Computed values

[r²SCAN+U+rVV10] Na2CeTiCl8 [P2/m]: formation energy = -2.17 eV per atom
[DFT (r2SCAN)] YCmO4 [R-3m]: unscreened plasma energy of free electrons = 1.81 eV, least unscreened plasma energy over polarisations = 1.29 eV, lowest plasmon = 13.95 eV, sunlight absorbed by an opaque piece = 70 %, daylight through a 10 nm film = 61 %, width of hyperbolic range = 0.00 eV
[r²SCAN+U+rVV10] CsIn2CrCl6 [Pmn21]: electrons per atom (filled shells, Cs 5p) = 6.0, band centre from the valence band top (filled shells, Cs 5p) = -8.10 eV, electrons per atom (filled shells, In 5s) = 1.9, band centre from the valence band top (filled shells, In 5s) = -2.52 eV, electrons per atom (filled shells, In 5p) = 0.9, electrons per atom (filled shells, Cr 3d) = 4.5
[DFT (r2SCAN)] Rh8Al [I4/mmm]: magnetic moment = 0.21 μB per atom
[DFT (r2SCAN)] In4Sn2Bi [R-3m]: permittivity at 633 nm (ε1) = -36, permittivity at 633 nm (ε2) = 21
[DFT (r2SCAN)] TiPd6Cu2 [C2/m]: plasma frequency = 3.51 eV, rms Fermi velocity = 4.28 ×10⁵ m/s, resistivity times mean free path = 18.4 ×10⁻¹⁶ Ω m², lowest plasma frequency = 3.07 eV, highest plasma frequency = 4.21 eV, resistivity times mean free path along best axis = 14.0 ×10⁻¹⁶ Ω m²
[DFT (r2SCAN)] LiMgPO4 [Pnma]: elastic constant (C11) = 175 GPa, elastic constant (C12) = 59.1 GPa, elastic constant (C13) = 50.9 GPa, elastic constant (C22) = 186 GPa, elastic constant (C23) = 38.6 GPa, elastic constant (C33) = 219 GPa
[r²SCAN+rVV10] Cs2BaSn2Se4 [C2/m]: distance to the next valence band = 0.91 eV
[DFT (r2SCAN)] NiPt2Sn4 [C2/m]: states at the Fermi level = 0.44 per eV per atom
[r²SCAN+U] Fr2LiMoF6 [Fm-3m]: site moments (Mo) = 1.78 μB, site moments (F) = 0.03 μB
[r²SCAN+rVV10] CaAuSb [R3m]: resistivity times mean free path along worst axis = 96.8 ×10⁻¹⁶ Ω m²
[DFT (r2SCAN)] MnCo2NiN [P4/mmm]: site moments (Mn) = 3.06 μB, site moments (Co) = 1.58 μB, site moments (Ni) = 0.84 μB, site moments (N) = 0.06 μB